First-principles data

compound  space group  theory  remark  result
film of LiPd(101̄1) on Ru(101̄1)  -  r2SCAN+rVV10  -  W_sep 3.78 J/m²; shortest interatomic distance across the interface 2.71 angstrom; contact potential difference Φ(film) − Φ(substrate) -1.31 eV
1L Bi₂Se₃ supported on NbSe₂  -  r2SCAN+rVV10  -  unrelaxed work of adhesion 0.270 J/m²; monolayer–substrate separation 3.28 angstrom; contact work function 5.79 eV; sheet-induced vacuum level shift -0.193 eV
film of Ti₃Al(101̄0) on TiN(100)  -  r2SCAN+rVV10  -  W_sep 3.29 J/m²; shortest interatomic distance across the interface 2.03 angstrom; contact potential difference Φ(film) − Φ(substrate) 0.874 eV
film of Na₃Sb(101̄0) on trigonal SiO₂(101̄0)  -  r2SCAN+rVV10  -  shortest interatomic distance across the interface 2.15 angstrom
MgWRh₂ intermetallic  Fm3̄m  DFT-r2SCAN  -  ρ_calc 11.56 g/cm^3; ΔE vs. competing phases 247 meV atom⁻¹; cohesive energy 5.28 eV/atom; DOS at EF 0.98 per eV per atom
ZnPS₃/GaGeTe van der Waals heterostructure  -  HSE06 with r2SCAN's spin-orbit shift  -  calculated Eg(bottom layer) 1.58 eV; calculated Eg(top layer) 3.43 eV
film of NaN₃(011̄2) on Si(100)  -  r2SCAN+rVV10  -  W_sep 0.554 J/m²; shortest interatomic distance across the interface 1.93 angstrom; interface dipole (ID) -2.38 eV
TaN(112̄0) [P6̄m2]/Fe₂O₃(0001) Schottky contact  -  r2SCAN+rVV10 with HSE06 band edges  this method failed a lab check: a barrier's change between two metals on one substrate  n-SBH 0.903 eV; p-SBH 2.54 eV
MgS0.3125Se0.6875/CdS on InP(110)  -  HSE06 with spin–orbit coupling  -  band offset CBM(second layer) − CBM(first layer) -1.19 eV; band offset VBM(first layer) − VBM(second layer) -0.335 eV; calculated Eg(first layer) 3.61 eV; calculated Eg(second layer) 2.09 eV
film of NaScO₂(0001) on WS₂(0001)  -  r2SCAN+rVV10  -  W_sep 0.383 J/m²; shortest interatomic distance across the interface 2.97 angstrom; interface dipole (ID) -2.01 eV
PtSe₂/HfNBr van der Waals heterostructure  -  r2SCAN+rVV10 with HSE06 band edges  -  band offset CBM(top layer) − CBM(bottom layer) -0.0659 eV
SrGeS₃  P2₁/c  r2SCAN+rVV10  -  magnetization M 0.00 μ_B/atom
film of YCo₅(112̄1) on bcc W(100)  -  r2SCAN+rVV10  -  W_sep 5.23 J/m²; shortest interatomic distance across the interface 2.34 angstrom; contact potential difference Φ(film) − Φ(substrate) -0.421 eV
rhombohedral MoS₂(0001) deposited on InP(111)B  -  r2SCAN+rVV10 with HSE06 band edges  -  band offset VBM(film) − VBM(substrate) 0.621 eV; band offset CBM(film) − CBM(substrate) 0.650 eV
P4/mmm FePt(001) on Cmce Ba2PdF6(100)  -  r2SCAN+rVV10  -  shortest interatomic distance across the interface 1.91 angstrom; interface dipole (ID) -0.863 eV
film of hexagonal La(0001) on PbSe(111)  -  r2SCAN+rVV10  this method failed a lab check: work of separation  W_sep 2.12 J/m²
film of trigonal Pr₂O₃(0001) on Ge(111)  -  r2SCAN+rVV10  -  W_sep 0.524 J/m²; shortest interatomic distance across the interface 1.90 angstrom; interface dipole (ID) -2.63 eV
film of InGaSb₂(112) [zincblende (110)] on Cs₂O(0001)  -  r2SCAN+rVV10  -  W_sep 0.306 J/m²; shortest interatomic distance across the interface 3.82 angstrom; interface dipole (ID) 2.19 eV
ScOBr/In2Se3-oct van der Waals heterostructure  -  r2SCAN+rVV10 with HSE06 band edges  -  band offset CBM(top layer) − CBM(bottom layer) 2.15 eV
GaS/HfNBr van der Waals heterostructure  -  r2SCAN+rVV10 with HSE06 band edges  -  band offset CBM(top layer) − CBM(bottom layer) 0.501 eV
Pm-3m SrTiO3(100) on Fm-3m NaCl(100)  -  r2SCAN+rVV10 with HSE06 band edges  -  band offset VBM(film) − VBM(substrate) 0.124 eV; band offset CBM(film) − CBM(substrate) -3.23 eV
film of MgTe(101̄0) on rhombohedral Ga₂O₃(101̄1)  -  r2SCAN+rVV10  -  W_sep 1.32 J/m²; shortest interatomic distance across the interface 1.98 angstrom; interface dipole (ID) 0.378 eV
smithsonite (ZnCO3)  R-3c  DD-RSH-CAM with spin-orbit coupling  -  calculated Eg 8.23 eV
hexagonal ZnS(101̄0) [4H polytype] deposited on ZrS₂(0001)  -  r2SCAN+rVV10 with HSE06 band edges  -  band offset VBM(film) − VBM(substrate) 0.489 eV; band offset CBM(film) − CBM(substrate) 2.26 eV